DFT results

- gas-phase dissociation BMe2F → BMeF + CH3: r2SCAN-D4//ωB97X-D3(BJ) (remark: not checked against measurements) bond dissociation energy at 0 K 4.19 eV